With DFT (PBEsol), we obtain for an As dopant on a vanadium site in dreyerite (BiVO4) (1 in 6) a substitution energy E_sub of 3.89 eV.

With DFT (PBEsol), we obtain for an O dopant on a N site in N2 S1 Zr2 (P-3m1, no. 164) (1 in 12) (remark: doubtful) a substitution energy E_sub of -2.32 eV.

Calculations on Zr substituting for Hf in HfTiCu3 (P4/nmm) (1 in 8) with r2SCAN meta-GGA yield a substitution energy E_sub of 0.05 eV.

With rMS-RPBEl, we obtain for a Pd dopant on a Rh site in Cu6 Pt1 Rh1 (P4/mmm, no. 123) (1 in 4) (remark: doubtful: it includes the strain energy of another functional's geometry) a substitution energy E_sub of -0.59 eV.